Computed values

Calculations on Pb3Hg2Se2Te3 (R3m) with r2SCAN meta-GGA yield an E_form of -0.4 eV per atom.

Calculations on Ni2CuGa (P4/mmm) (shear strain of +4.5% between the [110] and [001] directions) with GGA-PBEsol (remark: without LO-TO splitting) yield a highest Γ-point phonon frequency of 291 cm-1.

With GGA-PBEsol, we obtain for MgZn2SSe2 (I-4m2) an E_form of -0.9 eV per atom.

Calculations on AlB3P2Bi2 (Cmm2) with GGA-PBEsol yield a V/N of 18 Å3/atom.

With GGA-PBEsol, we obtain for ZrV3 (Fm-3m) a V/N of 15 Å3/atom.

With r2SCAN meta-GGA, we obtain for KCuGaBO4 (I-4) an E_form of -1.8 eV per atom.

With optB88-vdW, we obtain for Hf3Sn (P63/mmc) a V/N of 22 Å3/atom.

Calculations on Mg2Sc2Cd3Zn (P-4m2) with r²SCAN+SOC yield a V/N of 20 Å3/atom.